Calculated properties

polar orthorhombic (Pca2_1) Hf$_{0.5}$Zr$_{0.5}$O$_2$, Al on 12.5% of cation sites, Ce on 6.25% of cation sites, compensating O vacancies on 3.12% of O sites, no applied stress, one SQS realization with cell contents Hf$_{13}$Zr$_{13}$Al$_4$Ce$_2$O$_{62}$
functional: r2SCAN+rVV10
remark: not checked against measurements; uncertain, as one strain is very soft
VRH bulk modulus: 185 GPa
Hill shear modulus, G$_H$: 83 GPa

Ca/Nb co-doped tetragonal ZrO$_2$ (P42/nmc) with 3.12% Ca and 6.25% Nb on the cation sites, no applied stress, one SQS realization with cell contents Zr$_{29}$Nb$_2$CaO$_{64}$
functional: r2SCAN+rVV10
remark: not checked against measurements
VRH bulk modulus: 183 GPa
Hill shear modulus, G$_H$: 64 GPa

monoclinic Hf$_{0.75}$Zr$_{0.25}$O$_2$ (P21/c) missing 3.12% of its O atoms, with the resulting vacancies uncompensated, no applied stress, one SQS realization with cell contents Hf$_{24}$Zr$_8$O$_{62}$
functional: r2SCAN+rVV10
remark: not checked against measurements
VRH bulk modulus: 174 GPa
Hill shear modulus, G$_H$: 99 GPa

polar orthorhombic (Pca21) ZrO2 with Al on 3.12% of the cation sites, Gd on 3.12% of the cation sites and compensating vacancies on 1.56% of the O sites, stress-free, one quasi-random Zr30AlGdO63 cell
functional: PBEsol
remark: not checked against measurements
VRH bulk modulus: 195 GPa
Hill shear modulus, G$_H$: 92 GPa

Mn-substituted m-phase HfO$_2$ (P21/c) with a Mn cation fraction of 6.25% and a compensating O-vacancy fraction of 3.12%, no applied stress, one SQS realization with cell contents Hf$_{30}$Mn$_2$O$_{62}$
functional: r2SCAN+rVV10
remark: not checked against measurements
VRH bulk modulus: 210 GPa
Hill shear modulus, G$_H$: 97 GPa

polar orthorhombic (Pca21) HfO2 with Gd on 6.25% of the cation sites, Sc on 6.25% of the cation sites and compensating vacancies on 3.12% of the O sites, stress-free, one quasi-random Hf28Gd2Sc2O62 cell
functional: PBEsol
remark: not checked against measurements
VRH bulk modulus: 209 GPa
Hill shear modulus, G$_H$: 96 GPa

P42/nmc HfO$_2$ containing 6.25 cation% La, 6.25 cation% Al and compensating vacancies on 3.12% of O sites, no applied stress, one SQS realization with cell contents Hf$_{28}$La$_2$Al$_2$O$_{62}$
functional: r2SCAN+rVV10
remark: not checked against measurements; the tetragonal cell is distorted, and is tetragonal only on average
VRH bulk modulus: 208 GPa
Hill shear modulus, G$_H$: 78 GPa

Ti-doped polar orthorhombic Hf$_{0.5}$Zr$_{0.5}$O$_2$ (Pca2₁) with Ti on 18.8% of cation sites, no applied stress, one SQS realization with cell contents Hf$_{13}$Zr$_{13}$Ti$_6$O$_{64}$
functional: LDA
remark: not checked against measurements; uncertain, as one strain is very soft
VRH bulk modulus: 202 GPa
Hill shear modulus, G$_H$: 107 GPa